Simulation summary

Compound	Case	Functional	Remark	Standard reduction potential on the SHE scale [V]
aqueous half-reaction [Co(C4H4O6)(H2O)4]⁺ + e⁻ ⇌ [Co(C4H4O6)(H2O)3] + H2O	ligand, in any protonation state: L-tartrate	ωB97M-V/C-PCM//B3LYP-D4 with no outer waters and a literature proton hydration energy	the same calculation in ωB97M-V/SMD missed its lab check	1.98